Computed values

Calculations on the V(Ru)⁰ defect in hcp ruthenium in P63/mmc, no. 194 (36-atom simulation cell) with PBE yield a D(E) averaged from about 0.4 eV below to about 0.4 eV above EF of 0.902 states/eV per atom.

Calculations on a freestanding sheet of ordered Hf0.5Zr0.5NI in R3m, no. 160 (1 ML) with HSEsol yield a calculated bandgap energy of 1.59 eV.